Q: What does r²SCAN give for Ti$_2$TlC MAX phase?
A: The shear elastic modulus is 97 GPa and the Young's modulus is 234 GPa.

Task: estimate the r²SCAN result for the (011) surface of Cd3(BO3)2 (P-1).
Answer: VBM depth below vacuum 6.17 eV